Calculated properties

| crystal | symmetry | system | functional | remark | result |
|---|---|---|---|---|---|
| Cu2HgPbSe4 | Amm2, no. 38 | - | DFT (r2SCAN) | - | unit-cell parameter a 4.200 Å; unit cell dimension b 8.335 Å; c 11.72 Å; ρ 6.884 g/cm^3; mean nearest-neighbour distance 2.479 Å; average distance from Pb to its 4 nearest neighbors 2.773 Å |
| HfTi2Ru4Al | Pmmm, no. 47 | - | r2SCAN+SOC | - | volume per atom 14.8 Å³/atom |
| L12 CrPt3 | - | germanium dopant on a chromium site, 1 in every 8 substituted | DFT (PBEsol) | - | DOS within ~0.4 eV of E_F 1.060 states/eV per atom; spin polarisation in the vicinity of the Fermi level 57.69 %; M_tot per cell 19.11 μB; maximum local spin moment 2.766 μB |
| AgAu3Sn | C2/c, no. 15 | (110) surface, t_film = 9.1 Å | DFT (PBEsol) | - | surface energy σ 0.80 J m-2 |
| TaRhSi | Pnma, no. 62 | vanadium dopant on a tantalum site, 1 in every 8 substituted | hybrid DFT (HSE06) | doubtful: the average over energy may be far from the value at the Fermi level itself, and can even change the other way | DOS within ~0.4 eV of E_F 0.210 states/eV per atom |
| CaY2O4 | Fd-3m | - | hybrid DFT (HSE06) | - | volume per atom 15.7 Å³/atom |
| V4NiGaC2 | P-6m2, no. 187 | silicon dopant on a gallium site, 1 in every 4 substituted | PET-OMAD-S (machine-learned potential) | - | substitution energy E_sub -0.13 eV |
| Cu3AlGa2Te6 | P31m, no. 157 | - | DFT (PBEsol) | - | formation energy -0.18 eV per atom |